WVO5 (space group Pmn2_1) by r2SCAN → longest distance from W to its first shell of neighbours 2.153 Å
ordered NbW0.5Mo0.5S4 (space group Pmm2), -2% isotropic strain within the (010) plane by r²SCAN+D3(BJ) → longest distance from W to its first shell of neighbours 2.407 Å, strain normal to the (010) plane 0.472 %
TiWO4 (space group Pmmm), +3% isotropic strain within the (100) plane by r2SCAN → longest distance from W to its first shell of neighbours 2.055 Å, strain normal to the (100) plane -2.412 %
TaW (space group Cmmm), -1.5% uniaxial strain along [100] by PBEsol → longest distance from W to its first shell of neighbours 2.783 Å, mean transverse strain 0.504 %
WMoSi4 (space group Cmmm), +3% biaxial strain in the (100) plane by LDA → longest distance from W to its first shell of neighbours 2.691 Å, strain normal to the (100) plane -1.020 %
W3Mo5N8 (space group Cm), -1% biaxial strain in the (001) plane by PBEsol → longest distance from W to its first shell of neighbours 2.195 Å, strain normal to the (001) plane 0.635 %
ordered W0.5Mo0.5O3 (space group P2_1/m), +1.5% isotropic strain within the (001) plane by rev-vdW-DF2 → longest distance from W to its first shell of neighbours 2.099 Å, strain normal to the (001) plane -2.195 %
WTiO5 (space group Pm), [001] axis strained uniaxially by -1.2% by PBEsol → longest distance from W to its first shell of neighbours 2.117 Å, mean transverse strain 0.189 %